At the DFT (PBEsol) level, the band of the antisymmetric C-H stretch of CH3 bonded to N (the higher in wavenumber of 2 such; one mode per cell) at the reacting site after the step (O)2Hf(NEtMe)2* + H2O → (O)2Hf(NEtMe)(OH)* + HNEtMe (earlier: Hf(NEtMe)4 binds at O-H and loses NEtMe as HNEtMe, then the grafted group loses NEtMe as HNEtMe to another O-H) on amorphous SiO2 with 4.1 OH per nm² (1.5 nm² cell) (remark: one small patch, and a learned potential made the glass; the product may have lower forms) shows an average bond length for the stretching mode of 1.104 Å.